First-principles data

- monoclinic tetrachlorogermane in P2₁/c: r²SCAN+rVV10 elastic shear modulus 5 GPa, Young's modulus of elasticity 13 GPa
- TbCoGa5 in P4/mmm: DFT (PBEsol) elastic shear modulus 63 GPa, Young's modulus of elasticity 156 GPa
- cubic Lu₃Os₃Ga₈Sb in Pm3̄m: DFT (r2SCAN) elastic shear modulus 69 GPa, Young's modulus of elasticity 178 GPa
- tetragonal ordered Cd₀.₅Zn₀.₅S in P4̄m2: DFT (r2SCAN) elastic shear modulus 24 GPa, Young's modulus of elasticity 65 GPa
- orthorhombic TiNbO₄ in Cmmm: DFT (r2SCAN) elastic shear modulus 101 GPa, Young's modulus of elasticity 264 GPa
- orthorhombic WMo₂NiB₃ in Cmcm: DFT (r2SCAN) elastic shear modulus 205 GPa, Young's modulus of elasticity 510 GPa
- orthorhombic Ti₃CSe in Cmcm: DFT (r2SCAN) elastic shear modulus 91 GPa, Young's modulus of elasticity 227 GPa
- Ni5GeAs in P4/mmm: DFT (r2SCAN) elastic shear modulus 65 GPa, Young's modulus of elasticity 174 GPa
- monoclinic Ag₂CdSiTe₂Se₂ in C2: r²SCAN+rVV10 elastic shear modulus 14 GPa, Young's modulus of elasticity 37 GPa
- Ruddlesden-Popper Sr3Mo2O7 in I4/mmm: DFT (r2SCAN) elastic shear modulus 76 GPa, Young's modulus of elasticity 196 GPa
- Ti3Os2Zn in P-3m1: DFT (r2SCAN) elastic shear modulus 95 GPa, Young's modulus of elasticity 247 GPa
- orthorhombic YMn₂PN in Cmcm: DFT (r2SCAN) elastic shear modulus 85 GPa, Young's modulus of elasticity 204 GPa